Simulation summary

crystal & space group & case & method & remark & result \\
\hline
PbN3Br & Pnma & - & PET-MAD-S 1.6 (machine-learned potential) & - & V/N 19 Å³ per atom \\
Ba3Au4Al4 & I-42m & neutral Au interstitial, 33-atom cell & DFT-PBEsol & - & density of states within about 0.4 eV of the Fermi energy 0.551 states/eV per atom \\
Mg2CeSi2 & P4/mmm & - & DFT-PBEsol & - & spin polarization near E$_F$ 37.70 %; G$_{VRH}$ 54.73 GPa; Young's modulus (Voigt–Reuss–Hill average) 130.7 GPa; elastic stiffness c11 129.6 GPa; elastic stiffness c12 41.17 GPa; elastic stiffness c13 33.32 GPa \\
trigonal barium magnesium germanide Ba$_2$Mg$_6$Ge$_3$ & P31m & neutral point defect Va$_{\mathrm{Ba}}$, 33-atom host supercell & DFT-r2SCAN & - & density of states within about 0.4 eV of the Fermi energy 0.353 states/eV per atom \\
tetragonal Mg$_2$La$_3$Ag intermetallic & P4/mmm & - & PET-OMAD-S (machine-learned potential) & without LO-TO splitting & top zone-centre optical mode 190 cm^-1 \\
Pt3Cu & P4/mmm & - & DFT-r2SCAN & - & E$_{form}$ -0.1 eV atom⁻¹ \\
orthorhombic ZnCd$_4$STe$_4$ & Imm2 & - & DFT-PBEsol & without LO-TO splitting & top zone-centre optical mode 240 cm^-1 \\
trigonal Ge$_3$Si$_7$C$_2$ & P3m1 & point defect Sb$_{\mathrm{Ge}}$ (next to 1 Ge and 3 Si), 1 out of 12 & DFT-r2SCAN & - & density of states within about 0.4 eV of the Fermi energy 0.119 states/eV per atom \\
orthorhombic hafnium titanium nickel germanide Hf$_2$TiNi$_4$Ge$_4$ & Immm & neutral point defect Va$_{\mathrm{Hf}}$, 33-atom host supercell & DFT-HSE06 & - & density of states within about 0.4 eV of the Fermi energy 0.364 states/eV per atom \\
orthorhombic titanium nitride Ti$_4$N$_3$ & Cmmm & point defect Mo$_{\mathrm{Ti}}$ (5-fold site), 1 out of 16 & BEEF-vdW & - & density of states within about 0.4 eV of the Fermi energy 0.514 states/eV per atom \\
tetragonal Sn$_2$CdZnPb$_4$Te$_8$ & I4/mmm & - & DFT-HSE06 & doubtful: it includes the strain energy of another functional's geometry & E$_{form}$ -0.3 eV atom⁻¹ \\
tetragonal BaAg$_3$In intermetallic & I4mm & (100) slab, 5.0 Å thick & DFT-HSE06 & - & WF 3.2 eV \\
monoclinic hafnium zirconium sulfide HfZr$_3$S$_6$ & C2/m & point defect Se$_{\mathrm{S}}$ (site 2 of 2), 1 out of 18 & AM05 & doubtful: the cells may differ in a second way, such as a distortion that only some of them made, so their differences needn't come from the stated change & density of states within about 0.4 eV of the Fermi energy 0.353 states/eV per atom \\
tetragonal CuAg$_2$SbS$_4$ & I-42m & point defect Cl$_{\mathrm{S}}$, 1 out of 16 & DFT-HSE06 & - & density of states within about 0.4 eV of the Fermi energy 0.170 states/eV per atom \\
RhPt2B & Pmmn & (100) surface, 4.2 Å film & r²SCAN+SOC & - & WF 5.1 eV \\
tetragonal copper zinc tin sulfide Cu$_2$ZnSnS$_4$ & I-42m & point defect Na$_{\mathrm{Zn}}$, 1 out of 4 & DFT-r2SCAN & - & lattice parameter along the a axis 5.451 Å; lattice parameter c 10.88 Å; average distance from the dopant site to its 4 nearest neighbors 2.572 Å; lattice volume change on a per-atom basis 1.998 % \\